Compound, Space group, System, Theory, Remark, Result
fcc Cu symmetric tilt Σ5 (310)/[001] GB with Ta solute, -, "replacing copper 2.1 Å from the grain-boundary plane, one solute atom for every 0.81 nm²", DFT (r2SCAN), this method missed its lab check, segregation energy ΔE_seg from a bulk Cu substitutional site (negative if bound) -0.36 eV
SiO2(101) surface (α-cristobalite) bearing 4.9 OH/nm² as single silanols, -, "reaction O-SiH2(NEt2)* → O-SiH2(NHEt)* + CH2=CH2 (alkene elimination; following O-H* + SiH2(NEt2)2 → O-SiH2(NEt2)* + HNEt2; the grafted Si is bonded to one O of the surface), 1.63 nm² surface cell", ωB97M-V//r2SCAN+rVV10 with a CCSD(T) cluster correction, not checked against measurements, reaction energy to the separated products 0.79 eV; reaction energy with products still adsorbed 0.79 eV; desorption energy of the gaseous product 0.00 eV
amorphous InGaZnO4 generated with a cooling rate of 3 K/ps, -, "In atom (bonded to 6 O; 3.88 Å from the defect) at an O vacancy (charge 0; the missing O was bonded to 1 Ga and 2 Zn; nearest metals Ga at 1.4 Å, Zn at 1.8 Å, Zn at 1.9 Å, Ga at 2.9 Å and Ga at 3.0 Å)", DFT (r2SCAN), not checked against measurements; a learned potential made the glass; with the core hole its sign may differ, initial-state In 1s core-level binding energy shift relative to the In average in the defect-free film -0.34 eV; initial-state indium 1s core-electron binding energy minus that of the same atom without the defect -0.08 eV
CH on CH-precovered Ru(0001) (precoverage 9.8 nm⁻²), -, surface cell area 1.02 nm², rev-vdW-DF2, -, "shortest C-Ru distance (adsorbate C, surface Ru) 1.98 angstrom; C–H bond distance in the adsorbate 1.10 angstrom"
elementary step Si(CH3)3(OC(CH3)(CHC(CH3)(O)))* → Si(CH3)3* + acac* over Ir(111), -, acac: acetylacetonate, rev-vdW-DF2, not checked against measurements, reaction energy at infinite separation of the adsorbed species -0.03 eV
second transition state for Ge–O bond cleavage by aqueous F⁻ in the GeO2 cluster model Ge(OH)3-OGeH3, -, "3 further explicit waters, etchant at 1 mol/L, associative path; at this point: 2 H transfers", ωB97M-V/SMD//B3LYP-D4, -, Ge(central)–O(leaving) Wiberg index 0.38; central Ge atomic charge (IAO) 1.74 e; IAO charge on the leaving O -0.82 e
Ga3≡N• dangling bond near the Al2O3/Al0.25Ga0.75N(0001) interface, -, "1.2 Å from the Al2O3/N-face Al0.25Ga0.75N(000-1) interface (interface 2), on the Al0.25Ga0.75N side", HISS, one site in one model; shallow levels aren't counted, most stable defect charge state with the Fermi energy at the valence-band maximum of Al0.25Ga0.75N 0.00 e; stable charge state for the Fermi level at the Al0.25Ga0.75N conduction band minimum -1 e
"MeSO3H adsorbed on hydroxylated monoclinic HfO2(-111), with 2.3 terminal OH and 2.3 bridging OH per nm²", -, "undissociated, 0.76 molecules/nm²", r2SCAN+rVV10, "at best metastable, as a reacted form is lower in r2SCAN+rVV10", "shortest adsorbate–surface O–Hf distance 2.39 angstrom; shortest H-bond length, O-H···O, measured from the adsorbate's H to the acceptor O 2.08 angstrom; maximum change in S–O bond length upon adsorption -0.043 angstrom; maximum change in O–H bond length upon adsorption 0.023 angstrom; maximum change in S–C bond length upon adsorption -0.019 angstrom"
(010) 180° domain wall in orthorhombic Pca21 Hf0.929Y0.036Nb0.036O2, -, "Pbca-type wall with reversal of the tetragonal pattern, polar layer facing polar layer, one random supercell of 168 sites", HSE06 on r2SCAN+rVV10 geometries, not checked against measurements; its three steps pass no Nb, "mean barrier for the wall to move one step, held flat (with oxygen crossing the cation plane) 323 mJ/m²"
reaction SiH4* + Cl* → SiH3* + HCl* on Ni/Si-terminated NiSi(010) (axes b < a < c), -, -, RPBE//rev-vdW-DF2, not checked against measurements; a pose with a barely broken bond is lower, reaction energy at infinite separation of the adsorbed species 0.93 eV
the reaction Ru(dmbd)(CO)3* → Ru(CH3C(CH2)C(CH2)CH2)(CO)3* + H* on Ru/Si-terminated CsCl-type RuSi(110), -, "dmbd: 2,3-dimethylbutadiene", RPBE//rev-vdW-DF2, -, saddle-point energy with respect to the gaseous reactant 1.69 eV
a (100) superlattice of rutile TiO2 and GeO2, -, "3 and 3 cation planes in turn, stress-free, space group P2/m", DFT (LDA), not checked against measurements, calculated bandgap energy 1.61 eV
ScBr3 + Zn(C2H5)2 → Sc(C2H5)Br2 + Zn(C2H5)Br (gas-phase ligand exchange), -, -, PW6B95-D3(BJ)//ωB97X-D3(BJ), not checked against measurements, ΔHr(T = 298 K) 16.7 kJ/mol
pristine (111) face of Cu2O, -, "ordered monolayer of the carboxylic acid C12H24O3 (R-COOH → RCOO* + H*, R = 11-hydroxyundecyl, H* on a surface anion), 4.84 molecules/nm², 3 per cell", r2SCAN+rVV10 on rev-vdW-DF2 geometries, "this kind of calculation missed its lab check; such changes were mostly too negative; a non-stoichiometric surface may be more stable; not every molecule is bonded to the surface; protons moved, so the layer isn't quite the equation's product; includes a rearrangement of the surface", coating-induced vacuum level shift without band bending -1.06 eV
process RuO4(g) + e⁻ → RuO3(g) + O⁺(g) + 2e⁻, -, -, B2GP-PLYP-D3(BJ)//ωB97X-D3(BJ), not checked against measurements, thermochemical onset at 0 K 18.09 eV
otherwise H-covered (0001) surface of 4H-SiC, -, "reaction SiCl2(g) → SiCl2* (addition to dangling bonds; one Si atom bonds to the bare site) at a bare Si atom, Si-H at a neighbouring site, 0.98 nm² periodic surface cell", HSE06-D3(BJ)//r2SCAN+rVV10, not checked against measurements, "reaction energy with the separated reactants as the zero of energy, to the product -1.93 eV"
initially clean rutile SnO2(110) with 4.7 adsorbed HCl molecules per nm², -, 1.29 nm² surface cell, r2SCAN+rVV10, sensitive to the slab's thickness, Bader charge state (average net charge) of newly added H attached to 1 O 0.63 e; mean H-O bond distance for added H coordinated to 1 O 0.987 angstrom
gaseous RuI3, -, partial pressure 10 Pa in 100 Pa of N2, unimolecular rate theory on ωB97M(2)//PBE0-D3(BJ), the same calculation in ωB97M-V missed its lab check on main-group rates; spin-orbit coupling is treated only roughly, log10 of the upper limit to the total single-step unimolecular decomposition rate in s⁻¹ at 100 °C -10.8; log10 of the upper limit to the total single-step unimolecular decomposition rate in s⁻¹ at 200 °C -6.2; log10 of the upper limit to the total single-step unimolecular decomposition rate in s⁻¹ at 300 °C -3.3; log10 of the upper limit to the total single-step unimolecular decomposition rate in s⁻¹ at 400 °C -1.3; lower bound on the temperature at which the total one-step unimolecular decomposition rate reaches 0.01 s⁻¹ 360 °C
an isolated pair of neutral Ni and Cs atoms, -, "lowest electronic state found, the interaction energy over the bare nuclei's repulsion", scalar-relativistic r2SCAN, not checked against measurements, screening function at r = 0.7 Å 0.0224; screening function at r = 0.8 Å 0.0153; screening function at r = 0.9 Å 0.0103; screening function at r = 1 Å 0.00692; screening function at r = 1.1 Å 0.00467; screening function at r = 1.2 Å 0.00316
dissociation of an isolated CH3Br molecule into CH3 and Br⁻ upon capture of a free electron, -, -, B2GP-PLYP-D3(BJ)//ωB97X-D3(BJ), not checked against measurements, thermochemical onset at 0 K -0.39 eV
cubic Al, Fm-3m, "(111) cleavage through a layer of substitutional Co on Al sites, cobalt sheet concentration 3.63/nm², equivalent to 1 in every 4 primitive planar cells, neutral supercell, split at an interlayer distance of 2.30 Å and then relaxed, Co on the exposed face", DFT (r2SCAN), -, electron work function (of the face with Co) 4.08 eV
amorphous In-Ga-Zn oxide (In:Ga:Zn = 2:1:1), -, "O atom (bonded to 3 In and 1 Zn; 2.85 Å from the defect) at an O vacancy holding one H (charge +1; as H on metal; the missing O was bonded to 3 In and 1 Zn; nearest metals In at 1.9 Å, In at 2.2 Å, In at 2.3 Å, Ga at 3.5 Å and Zn at 3.5 Å)", HSE06 on r2SCAN geometries, such values missed their lab check; a learned potential made the glass; includes a lasting rearrangement of the glass, C_Q(¹⁷O) -2.59 MHz
amorphous In-Ga-Zn-O (In:Ga:Zn = 1:3:2), -, "O atom (bonded to 2 In, 1 Ga and 1 Zn at 1.85 to 2.32 Å), defect-free, melt-quenched sample 7", r2SCAN with semicore states, such values missed their lab check; a learned potential made the glass, C_Q(¹⁷O) -2.78 MHz
"m-Hf0.5Zr0.5O2 (110) slab in vacuum (P21/c, 8 cation layers)", -, "alternating Hf and Zr planes, 5 H2O adsorbed per 38 Å² cell on each surface", one-shot HSE06 on r2SCAN+rVV10 orbitals and geometries, not checked against measurements; some molecules are loosely bound and turn easily; sensitive to the arrangement of H, "ionization energy shift with respect to the bare film (referenced to the bulk band edge, average of both faces) 0.59 eV"